Q: What does DD-PBE0 on r²SCAN geometries give for an interstitial Al atom in hydrogenated amorphous carbon (a-C:H) containing 36 at.% H (E_F at midgap) (remark: not checked against measurements; the glass is a bond-switching model; no lower charge was tried; an electronic state is unsure)?
A: The most stable charge state is 0.00 e.

Task: estimate the HSE06 ΔSCF on r²SCAN geometries result for C on the B site (C_B) in h-BN (at the measured lattice, charge +1, atom: B with 3 N at 1.42 to 1.49 Å, 2.5 Å from the defect) (remark: such values missed their lab check, which had only other elements).
Answer: change in boron 1s binding energy from its perfect-crystal value 1.43 eV

Q: What does ωB97M-V/SMD//B3LYP-D4 give for the first intermediate in the aqueous cleavage of the Si-N bond of Si(NH2)2(OH)-N(SiH3)2 (a cluster model of silicon nitride) by HF with H3O⁺ (3 further explicit waters, etchant at 1 mol/L, its parts already together, associative path; at this point: adduct)?
A: The Wiberg index of the scissile Si–N bond to the leaving group is 0.67, the IAO charge on the central Si atom is 1.80 e, the IAO atomic charge on the departing N atom is -1.34 e and the Wiberg bond index of the newly formed Si–F bond is 0.47.

Q: What does optB88-vdW//rev-vdW-DF2 give for the reaction Me-amd* + O* → CH3NC(CH3)NCH2* + OH* on Ru(0001) (Me-amd: N,N'-dimethylacetamidinate) (remark: the same calculation in rev-vdW-DF2 missed its lab check)?
A: The E_a relative to separately adsorbed reactants is 1.42 eV.

Q: What does transition-state theory on ωB97M-V//r²SCAN+rVV10 give for the reaction [C6H4N3]* + MoO2Cl2 → Cl* + [C6H4N3]MoO2Cl at a full inhibitor layer of benzotriazole (bound by benzotriazole + OH* → C6H4N3* + H2O; 3.6 per nm²) on amorphous Al2O3 with 7.2×10¹⁴ OH/cm² (1.11 nm² periodic slab, gas held at 10 Pa) (remark: not checked against measurements; from a constrained structure, not a true saddle; one patch of a glass that a learned potential made; the slab has a lower form; the top may be a constrained point on the way into the layer; with estimated vibrations)?
A: The log10 of the site-normalized net reaction rate in s⁻¹ at 250 °C, with competing channels neglected is -14.2, the log10 of the site-normalized net reaction rate in s⁻¹ at 400 °C, with competing channels neglected is -11.4 and the log10 of the site-normalized net reaction rate in s⁻¹ at 550 °C, with competing channels neglected is -9.5.

Q: What does transition-state theory on r²SCAN+rVV10 give for the reaction P-O + H2O → P-OH + H-O of one molecule with one P-O bond in phosphosilicate glass (PSG) with P:Si = 1:8 (Si32P4O74 model) (one representative bond, r = 1.57 Å, attacked atom P (neighbors O ×4), leaving atom O (neighbors P ×1, Si ×1, bond angle 132°)) (remark: not checked against measurements; the glass is a bond-switching model; may be several orders of magnitude too high; the highest of 2 saddles; the H passes by way of another atom; a higher saddle may lie on the way; no tunnelling or back reaction)?
A: The decadic logarithm of the rate coefficient in s⁻¹ for a molecule in the site neighbouring the bond at 25 °C is -23.2 and the log10 of the reaction rate per bond in s⁻¹ at 25 °C, in equilibrium with the gas at 1 bar is -23.2.

Q: What does rev-vdW-DF2 give for the SF4 adsorption complex on clean Cu(111) (undissociated, 1.14 molecules/nm²) (remark: the same calculation in r2SCAN+rVV10 missed its lab check)?
A: The ΔE_ads (negative means binding) is -0.23 eV.

Q: What does r2SCAN meta-GGA give for interstitial N in β-Si3N4 (P63/m) (net spin 0 μB at charge +1 and 1 μB at charge 0) (remark: such values missed their lab check)?
A: The emission linewidth at 0 K for electron capture by the +1 charge state is 0.56 eV.

Task: estimate the r²SCAN-D4//PBE0-D3(BJ) result for the gas-phase reaction SiF3(NMe2) → SiHF3 + MeN=CH2 (remark: not checked against measurements).
Answer: ΔH‡_298K for a single step 311.2 kJ/mol

Task: estimate the DD-PBE0 on HSE06 geometries result for a magnesium–oxygen divacancy (V_Mg–V_O) in B1 MgO (q = -1, S = 1/2, near-C4v symmetry).
Answer: total spin population on the Mg atoms 0.76 electrons and total spin population on the O atoms 0.24 electrons

Q: What does a collision-limit estimate on ωB97M-V//PBE0-D3(BJ) give for the gas-phase reaction Nb(SiH3)F4 → NbF4 + SiH3 (remark: not checked against measurements)?
A: The upper limit of log10 k∞ (k∞ in s⁻¹) at 200 °C is -1.5, the upper limit of log10 k∞ (k∞ in s⁻¹) at 300 °C is 1.8 and the upper limit of log10 k∞ (k∞ in s⁻¹) at 400 °C is 4.1.

Task: estimate the r2SCAN meta-GGA result for an O atom (bonded to 1 In and 2 Ga at 1.81 to 2.22 Å) in amorphous phase of In-Ga-Zn-O with 1:4:1 cation stoichiometry (undefected host, quenched structure no. 2) (remark: such values missed their lab check; a learned potential made the glass).
Answer: ¹⁷O quadrupolar coupling constant C_Q 4.54 MHz and quadrupolar asymmetry parameter η_Q 0.83

Task: estimate the RPBE//rev-vdW-DF2 result for a (10-10)-oriented surface of NbSi2 (P6422) (outer planes as cut: Nb/Si2/Si/Nb2 at depths of 0.0/0.7/1.3/2.1 Å) (remark: not checked against measurements).
Answer: workfunction 3.5 eV
In the lab, NbSi2 (P6222) shows a work function of 4.19 eV (298 K).

Task: estimate the PBE0-D3(BJ) result for the gas-phase reaction GeCl2 → GeCl + Cl.
Answer: reactant Ge-Cl distance to the leaving group 2.182 Å, overall Wiberg-Mayer bond order between the leaving ligand and the rest of the complex 1.04, relaxed force constant of the dissociating bond 213 N/m, Bader fragment charge of the leaving ligand before dissociation -0.57 e and electronic dissociation energy with fragments kept at their geometries in the reactant 406 kJ/mol

Task: estimate the r²SCAN (VASP) result for substitutional Sn solute on the Si site at a coherent (111) twin boundary in Si (Fd-3m) (charge state 0).
Answer: ΔV_rel at a site remote from the fault plane 11.6 Å³

Q: What does HSE06 hybrid DFT give for a single oxygen vacancy flanked by 2 N that substitute for 2 O, near the interface of amorphous HfO2 on amorphous InGa3Zn2O8 (within non-crystalline InGa3Zn2O8, 0.7 Å from interface no. 1) (remark: one site in one model; the defect moves or rebonds away from this site)?
A: The net spin polarization N↑ − N↓ in charge state +4 is 2 μ_B and the largest Hirshfeld-projected spin on any one atom, an N atom, charge state +4 is 1.20 μ_B.

Q: What does r²SCAN+rVV10 give for the reaction Al(CH3)3(g) → Al(CH3)2* + CH3* (dissociative adsorption; Al(CH3)2 goes to the P atom and CH3 to the In atom) at two bonded surface atoms (bare In and bare P) on pristine InP(110) (simulation cell of area 1.47 nm²)?
A: The TS bond length of the new Al-P bond is 2.34 Å, the TS bond length of the new C-In bond is 2.22 Å and the saddle-point distance R(Al···C) of the bond broken in the reaction is 2.77 Å.

Task: estimate the transition-state theory on rev-vdW-DF2//r²SCAN+rVV10 result for MoO2Cl2 adsorbed on a full inhibitor layer of 1,2,4-triazole (bound by triazole → C2H3N3*; 2.6 per nm²) on bare Mo(110) (1.54 nm² cell, gas at 10 Pa) (remark: not checked against measurements; with estimated vibrations).
Answer: log10 of the equilibrium fractional coverage by the intact molecule at 400 °C, ignoring reactions 0.0

Task: estimate the collision-limit rate theory on CCSD(T)//ωB97X-D3(BJ) result for Nb(CH3)3Cl2 + AlH3 → NbH(CH3)3Cl + AlH2Cl (gas-phase ligand exchange) (remark: not checked against measurements; no saddle was found, and the real rate may be far lower).
Answer: log10 of an upper limit on the rate constant (cm³ molecule⁻¹ s⁻¹) at 100 °C in the high-pressure limit -9.5, log10 of an upper limit on the rate constant (cm³ molecule⁻¹ s⁻¹) at 200 °C in the high-pressure limit -9.4, log10 of an upper limit on the rate constant (cm³ molecule⁻¹ s⁻¹) at 300 °C in the high-pressure limit -9.3 and log10 of an upper limit on the rate constant (cm³ molecule⁻¹ s⁻¹) at 400 °C in the high-pressure limit -9.3

Q: What does harmonic transition-state theory on r²SCAN+rVV10//rev-vdW-DF2 give for the elementary step SiClF2* → SiF2* + Cl* at the Co/Si-terminated (100) surface of CoSi (remark: the same calculation in rev-vdW-DF2 missed its lab check on barriers; the slab's lower magnetic state isn't used)?
A: The decadic logarithm of the forward rate coefficient in s⁻¹ at 200 °C is 11.7, the decadic logarithm of the forward rate coefficient in s⁻¹ at 300 °C is 12.0, the decadic logarithm of the forward rate coefficient in s⁻¹ at 400 °C is 12.1 and the log10 of the reverse rate coefficient in s⁻¹ per surface site at 300 °C, for unit coverages of the reacting species is 12.8.

Q: What does r2SCAN meta-GGA give for the polar Pca2₁ phase of Hf0.5Zr0.5O2 with 6.25 cat.% Ga and compensating vacancies on 1.56% of O sites ((111) film with ε_xx = ε_yy = +2% in the film plane, one quasirandom Hf15Zr15Ga2O63 supercell, monodomain, index 1 for the long axis, index 3 for the polarization direction relative to fluorite) (remark: not checked against measurements)?
A: The e31 is -5.53 C/m², the e32 is -4.69 C/m², the e15 is -0.79 C/m² and the e24 is 0.76 C/m².

Task: estimate the r2SCAN meta-GGA result for an O atom (bonded to 2 In and 1 Ga; 3.20 Å from the defect) at an O vacancy holding one H (charge +1; as H on metal; the missing O was bonded to 1 In and 2 Ga; nearest metals Ga at 2.0 Å, In at 2.0 Å, Ga at 2.4 Å, Ga at 3.5 Å and Zn at 3.5 Å) in amorphous phase of In-Ga-Zn-O with 2:3:1 cation stoichiometry (remark: not checked against measurements; a learned potential made the glass; without the cell's charged background, about 0.2 eV higher per unit of positive charge; with the core hole its sign may differ).
Answer: initial-state ΔBE(O 1s) vs. the O mean in the defect-free film 0.04 eV and initial-state O 1s core-level shift (CLS) from the same atom's binding energy in the pristine structure 0.04 eV

Q: What does r²SCAN+rVV10 give for CO2 on the bare In2O3(111) surface, bixbyite structure (undissociated, 0.56 molecules/nm²)?
A: The length of the shortest adsorbate-to-surface O-In bond is 2.11 Å, the length of the shortest adsorbate-to-surface C-O bond is 1.43 Å and the largest Δr(C–O) upon adsorption is 0.143 Å.

Q: What does transition-state theory on r²SCAN+rVV10 give for MoCl5 adsorbed on a full inhibitor layer of trimethoxy(propyl)silane (bound by Si(nPr)(OMe)3 → SiC5H13O2* + CH3O*; 1.3 per nm²) on bare C54-TiSi2(001) (1.57 nm² cell, gas at 10 Pa) (remark: not checked against measurements; the inhibitors move aside, over an unknown barrier; the slab has a lower form; with estimated vibrations)?
A: The log10 of the equilibrium fractional coverage by the intact molecule at 400 °C, ignoring reactions is 0.0.